First-principles data

We ran r²SCAN on the (02-27) surface of Sr3Lu4O9 in R32 and found that its surface energy is 1.10 J/m². When ordered TiGe$_{0.25}$Si$_{1.75}$ (1 1 2) in I2$_{1}$2$_{1}$2$_{1}$, #24 is calculated with r²SCAN, the surface energy is 1.76 J/m². When CaBi$_{2}$ (1 0 1) in Cmcm, #63 is calculated with r2SCAN+rVV10, the surface energy is 0.66 J/m². We ran r²SCAN on Cu$_{5}$Au (1 5 1) in Cmmm, #65 and found that its surface energy is 1.52 J/m². When the (30-31) surface of NaBaHg6 in P-6m2 is calculated with r²SCAN, the surface energy is 0.35 J/m². When TiMo$_{5}$ (1 1 -2) in C2/m, #12 is calculated with r²SCAN, the surface energy is 2.91 J/m². When the (10-11) surface of YAl2Si2 in P-3m1 is calculated with r²SCAN, the surface energy is 0.86 J/m². When calcite-type gallium borate (10-14) is calculated with r²SCAN, the surface energy is 0.87 J/m². When ordered InSb$_{0.5}$P$_{0.5}$ (1 0 1) in I-42d, #122 is calculated with r2SCAN+rVV10, the surface energy is 0.80 J/m². We ran r²SCAN on Zn$_{2}$Sn$_{2}$As$_{3}$N (1 1 0) in C2, #5 and found that its surface energy is 0.71 J/m². When Mn$_{3}$FeSi$_{4}$ (11-20) in R3, #146 is calculated with r²SCAN, the surface energy is 1.78 J/m². We ran r²SCAN on luzonite Ga$_{0.75}$Al$_{0.25}$As (1 0 0) and found that its surface energy is 0.96 J/m².